Crystal  Space group  Method  Result
rhombohedral B22P3S4  R-3m  DFT-HSE06  theoretical least direct gap 3.99 eV
orthorhombic sodium nickel titanium oxide Na2NiTiO4  Pbcm  r2SCAN+U  theoretical least direct gap 3.36 eV
orthorhombic BaZnOS (barium zinc oxysulfide)  Cmcm  r2SCANh  theoretical least direct gap 3.70 eV; density 5.35 g/cm³; energy above competing phases -12 meV/atom
Na4SnP6O18  P1  DFT-HSE06  theoretical least direct gap 5.67 eV
tetragonal CsTl4Al5Ge5O20  P-4  DFT-HSE06  theoretical least direct gap 4.82 eV; density 4.43 g/cm³; energy above competing phases -4 meV/atom
trigonal cesium rubidium hydride Cs2RbH3  P-3m1  DFT-PBEsol  theoretical least direct gap 2.70 eV
normal spinel Mg2SnO4  Fd-3m  DFT-HSE06  theoretical least direct gap 3.77 eV
hexagonal LiMgTa2S4Cl  P-6c2  DFT-HSE06  theoretical least direct gap 1.85 eV